DFT results

Q: What does RPBE on r2SCAN geometries give for Al diffusion by exchange with a vacancy in hexagonal NbSi₂ [P6₂22] (occupying the Si lattice site, associated with a missing Si atom) (remark: not checked against measurements; activation energies built on it missed their lab check)?
A: The migration barrier Em (∥ [001]) is 0.76 eV, the upper limit on the migration energy for diffusion in all three dimensions is 0.91 eV and the E_saddle,max (solute hops) − E_min (solute–vacancy pair) is 0.72 eV.

Task: estimate the RPBE on r2SCAN geometries result for Zr migration by the vacancy mechanism in NbC [Fm-3m] (on Nb's site, paired with a vacancy of Nb) (remark: not checked against measurements; the ideal crystal is unstable in this method; activation energies built on it missed their lab check).
Answer: 3D migration barrier 4.82 eV and E_saddle,max (solute hops) − E_min (solute–vacancy pair) 4.81 eV